Calculated properties

Calculations on phosphorus replacing aluminum at a Σ5 (210)[001] symmetrical tilt boundary in CsCl-structured RuAl (0.84 solutes per nm² of boundary) with PBEsol (remark: not checked against measurements) yield a segregation energy at the most favourable site relative to the corresponding bulk RuAl site, negative if bound of -0.75 eV.